Computed values

CdAl2SnO6 in P-3m1 by LDA → bulk modulus 126 GPa
elemental silver (Ag) in Fm-3m by PBEsol → bulk modulus 119 GPa [measured: bulk modulus 100.7 GPa (298 K, isothermal)]